DFT results

Si-O bond-breaking step in wet etching of low-k SiCOH (modeled by the Si(CH$_{3}$)(OH)$_{2}$-OSi(OH)$_{3}$ cluster) by aqueous OH⁻, 3 further explicit waters, etchant at 1 mol/L, associative path by r²SCAN-D4/SMD//B3LYP-D4 (remark: this method missed its lab check; the change with temperature is unreliable) => log10 of the Eyring rate per bond in s⁻¹ (80 °C, 1 mol/L of etchant) 3.7
aqueous cleavage of the Si-C bond of Si(OH)3-CH=CH2 (a cluster model of a low-k film, as made or after a plasma) by HF, 3 further explicit waters, etchant at 1 mol/L, associative path by PBE0-D3(BJ)/SMD//B3LYP-D4 (remark: this method missed its lab check; the change with temperature is unreliable) => log10 of the Eyring rate per bond in s⁻¹ (80 °C, 1 mol/L of etchant) -8.0
the aqueous cleavage of the Si-N bond of Si(NHSiH3)2(OH)-NHSiH3 (a cluster model of silicon nitride) by water (helped by NH4⁺), 3 further explicit waters, etchant at 1 mol/L, associative path by PBE0-D3(BJ)/SMD//B3LYP-D4 (remark: this method missed its lab check; the change with temperature is unreliable; ωB97M-V's Si-N barriers are far below those from measured etch rates) => log10 of the Eyring rate per bond in s⁻¹ (80 °C, 1 mol/L of etchant) -1.9
aqueous reaction of the OH⁻ anion with Zn(OH)(H$_{2}$O)$_{2}$-OGa(OH)$_{2}$(H$_{2}$O) (a model cluster for oxides of In, Ga, Zn or Sn, including IGZO and ITO) that breaks the Zn-O bond, 3 further explicit waters, etchant at 1 mol/L, hydrolysis by LC-ωPBE-D3(BJ)/SMD//B3LYP-D4 (remark: this method missed its lab check; the change with temperature is unreliable; the metal has fewer neighbors than in many solids, so may react far more easily than its film; the metal may hold too few waters; ωB97M-V's barriers on metals are below measured ones; forms with a further bridge, which can be much lower, were left out) => log10 of the Eyring rate per bond in s⁻¹ (80 °C, 1 mol/L of etchant) 8.6
Si-O bond breaking by HF$_{2}$⁻(aq) in SiO$_{2}$ modeled as a Si(OSiH$_{3}$)$_{3}$-OH cluster, 3 further explicit waters, etchant at 1 mol/L, associative path by LC-ωPBE-D3(BJ)/SMD//B3LYP-D4 (remark: this method missed its lab check; the change with temperature is unreliable) => log10 of the Eyring rate per bond in s⁻¹ (80 °C, 1 mol/L of etchant) 2.6
the aqueous oxidation of the Ge-Ge bond of Ge(GeH3)(OH)2-GeH3 (a cluster model of germanium) by HOCl, 3 further explicit waters, etchant at 1 mol/L, multistep oxidation by LC-ωPBE-D3(BJ)/SMD//B3LYP-D4 (remark: this method missed its lab check; the change with temperature is unreliable; B3LYP-D4 and ωB97M-V disagree, so the saddle may be misplaced; ωB97M-V's barriers for Ge and SiGe are far above those from measured etch rates) => log10 of the Eyring rate per bond in s⁻¹ (80 °C, 1 mol/L of etchant) -8.0
H$_{3}$O⁺-assisted hydrolysis of Si(OH)$_{2}$F–OSiH$_{3}$ (a cluster mimicking SiO$_{2}$) at the Si–O bond in water, 1 further explicit water, etchant at 1 mol/L, associative path by ωB97M-V/C-PCM//B3LYP-D4 (remark: this method missed its lab check; the change with temperature is unreliable; a structure keeps a stray imaginary mode; with so few waters the separated reactants lie too high, so the etchant seems too reactive) => log10 of the Eyring rate per bond in s⁻¹ (80 °C, 1 mol/L of etchant) 0.0, log10 of the Eyring rate per bond in s⁻¹ (160 °C, 1 mol/L of etchant) 1.0
Hf(OH)$_{3}$-OHf(OH)$_{3}$ + HF$_{2}$⁻ + NH$_{4}$⁺ reaction (aqueous, Hf-O cleavage, HfO$_{2}$ cluster model), 3 further explicit waters, etchant at 1 mol/L, its parts already together, a path on which the metal first binds the new group by PBE0-D3(BJ)/SMD//B3LYP-D4 (remark: this method missed its lab check; the change with temperature is unreliable; the metal has fewer neighbors than in many solids, so may react far more easily than its film; the metal may hold too few waters; ωB97M-V's barriers on metals are below measured ones; forms with a further bridge, which can be much lower, were left out) => log10 of the Eyring rate per bond in s⁻¹ (80 °C, 1 mol/L of preassociated etchant) 1.9
B–F cleavage of [B(OH)$_{2}$F-F]⁻(aq) by OH⁻(aq), 3 further explicit waters, etchant at 1 mol/L, dissociative path by LC-ωPBE-D3(BJ)/SMD//B3LYP-D4 (remark: this method missed its lab check; the change with temperature is unreliable; continuum solvation is poor at so high a charge) => log10 of the Eyring rate per bond in s⁻¹ (80 °C, 1 mol/L of etchant) -1.6
rupture of the Si–N linkage upon HF$_{2}$⁻ attack on Si(NH$_{2}$)F$_{2}$–NH$_{2}$ (a molecular model of silicon nitride) in aqueous media, 3 further explicit waters, etchant at 1 mol/L, associative path by r²SCAN-D4/SMD//B3LYP-D4 (remark: this method missed its lab check; the change with temperature is unreliable; ωB97M-V's Si-N barriers are far below those from measured etch rates) => log10 of the Eyring rate per bond in s⁻¹ (80 °C, 1 mol/L of etchant) 6.2
Si(NH$_{2}$)$_{2}$(OH)-OSiH$_{3}$ + OH⁻ reaction in water (Si–O cleavage, silicon oxynitride cluster model), 3 further explicit waters, etchant at 1 mol/L, associative path by DLPNO-CCSD(T)/CBS//B3LYP-D4 plus ωB97M-V/SMD solvation (remark: this method missed its lab check; the change with temperature is unreliable) => log10 of the Eyring rate per bond in s⁻¹ (80 °C, 1 mol/L of etchant) 3.0
the aqueous cleavage of the Si-Cl bond of SiCl3-Cl by water (helped by HF), 3 further explicit waters, etchant at 1 mol/L, associative path by ωB97M-V/C-PCM//B3LYP-D4 (remark: this method missed its lab check; the change with temperature is unreliable) => log10 of the Eyring rate per bond in s⁻¹ (80 °C, 1 mol/L of etchant) 2.0
splitting of Si(OH)F$_{2}$-OSiH$_{3}$ (SiO$_{2}$ model cluster) at the Si–O bond by H$_{2}$O$_{2}$ (its O–O bond remaining unbroken) under aqueous conditions, 3 further explicit waters, etchant at 1 mol/L, associative path by DLPNO-CCSD(T)/CBS//B3LYP-D4 plus ωB97M-V/SMD solvation (remark: this method missed its lab check; the change with temperature is unreliable) => log10 of the Eyring rate per bond in s⁻¹ (80 °C, 1 mol/L of etchant) -0.7
cleavage of the Si–Si bond in the Si cluster model Si(SiH$_{3}$)(OH)$_{2}$-SiH$_{3}$ by HF in water, 3 further explicit waters, etchant at 1 mol/L, associative path by DLPNO-CCSD(T)/CBS//B3LYP-D4 plus ωB97M-V/SMD solvation (remark: this method missed its lab check; the change with temperature is unreliable) => log10 of the Eyring rate per bond in s⁻¹ (80 °C, 1 mol/L of etchant) -0.9
oxidative attack of H$_{2}$O$_{2}$ on the Ge–Te bond of the GeH$_{2}$(OH)–TeGeH$_{3}$ cluster model of GeTe in water, 3 further explicit waters, etchant at 1 mol/L, multistep oxidation by ωB97M-V/C-PCM//B3LYP-D4 (remark: this method missed its lab check; the change with temperature is unreliable; B3LYP-D4 and ωB97M-V disagree, so the saddle may be misplaced; probably too high, as this functional overestimates saddles with a long O-O bond) => log10 of the Eyring rate per bond in s⁻¹ (80 °C, 1 mol/L of etchant) -7.2
H$_{3}$O⁺-promoted hydrolysis of the B-F bond of [B(OH)F$_{2}$-F]⁻ in water, 3 further explicit waters, etchant at 1 mol/L, dissociative path by DLPNO-CCSD(T)/CBS//B3LYP-D4 plus ωB97M-V/SMD solvation (remark: this method missed its lab check; the change with temperature is unreliable; rough, as its top isn't a saddle) => log10 of the Eyring rate per bond in s⁻¹ (80 °C, 1 mol/L of etchant) 0.7, log10 of the Eyring rate per bond in s⁻¹ (160 °C, 1 mol/L of etchant) 1.3